{"compound": "FeCsAs3O9", "space_group": "P-6c2, hexagonal", "method": "r²SCAN", "total magnetic moment per atom [μ_B/atom]": 0.3}
{"compound": "BaGa2H2", "space_group": "P-3m1", "system": "+1.5% uniaxial strain along [0001]", "method": "r²SCAN", "remark": "without LO-TO splitting", "highest phonon wavenumber at q = 0 (without LO–TO splitting) [cm⁻¹]": 1474}
{"compound": "marcasite-type RuAs2", "space_group": "Pnnm, orthorhombic", "system": "uniaxial [010] strain of +0.75%", "observed": "unstrained RuAs2 (Pnnm): optical gap = 0.8 eV (powder, 295 K, approximate, diffuse reflectance)", "method": "r²SCAN", "calculated E_gap [eV]": 0.6}
{"compound": "CuPt-ordered In0.5Al0.5P", "space_group": "R3m, rhombohedral", "system": "biaxially strained by -3.6% in the (0001) plane", "method": "PBEsol", "volume [Å³ per atom]": 22}
{"compound": "PbHgPt", "space_group": "Imma, orthorhombic", "method": "PBE", "remark": "doubtful: it relaxed to a cell whose proportions differ from the given one's by over 8%", "volume [Å³ per atom]": 22}
{"compound": "rock-salt MgS", "space_group": "Fm-3m", "system": "+1.5% biaxial strain in the (111) plane", "method": "RPBE", "calculated E_gap [eV]": 2.8}
{"compound": "ordered Na0.5Li0.5Ta0.5Nb0.5O3", "space_group": "R3, rhombohedral", "system": "uniaxial [0001] strain of +3.6%", "method": "PBE", "remark": "doubtful", "electron effective mass m* [m₀]": 2.84}
{"compound": "Cd2CrO4", "space_group": "I4/mmm", "system": "at 15 GPa", "method": "PET-OMat-S (machine-learned potential)", "volume [Å³ per atom]": 11}
{"compound": "AlGaN2", "space_group": "P3m1", "method": "r²SCAN", "lattice parameter a [Å]": 3.143, "lattice constant c [Å]": 5.093, "mass per unit volume [g cm⁻³]": 4.752, "nearest-neighbor distance averaged over all atoms [Å]": 1.906, "minimum first-shell distance around Ga [Å]": 1.932, "first-shell Ga bond distance (max.) [Å]": 1.962}
{"compound": "LiPSe2", "space_group": "Cc, monoclinic", "method": "PBE", "Voigt–Reuss–Hill shear modulus [GPa]": 13.53, "Hill-averaged Young's modulus [GPa]": 32.94, "Poisson's ratio ν_H in the Hill approximation": 0.217, "aggregate compressional wave velocity V_P [km s⁻¹]": 3.186, "polycrystalline transverse sound velocity [km s⁻¹]": 1.914}
{"compound": "ordered NiGe0.25Si0.75", "space_group": "R3, rhombohedral", "system": "biaxially strained by +3% in the (10-10) plane", "method": "r²SCAN+rVV10", "density of states within about 0.2 eV of the Fermi energy [states/eV per atom]": 0.368}
{"compound": "ordered Ge0.375Si0.625", "space_group": "Cm, monoclinic", "method": "PET-MAD-S 1.6 (machine-learned potential)", "volume [Å³ per atom]": 21}
{"compound": "NiPdPtFe", "space_group": "Cmmm, orthorhombic", "method": "PBE", "volume [Å³ per atom]": 14}
{"compound": "ordered PbZr0.5Ti0.5O3", "space_group": "I4mm, tetragonal", "method": "PBEsol", "lattice parameter a [Å]": 5.669, "lattice constant c [Å]": 8.297, "mass per unit volume [g cm⁻³]": 8.090, "nearest-neighbor distance averaged over all atoms [Å]": 2.051}
{"compound": "Pb2PTaO6", "space_group": "Amm2, orthorhombic", "method": "PBEsol", "ΔH_f [eV per atom]": -1.8}
{"compound": "Cu8O3S", "space_group": "P-42m, tetragonal", "system": "uniaxial [110] strain of +2%", "method": "MACE-MPA-0+D3(BJ) (machine-learned potential)", "remark": "doubtful: it relaxed to a cell whose proportions differ from the given one's by over 8%", "E_strain [meV atom⁻¹]": -0.118, "uniaxial normal stress (compression negative) [GPa]": -0.282}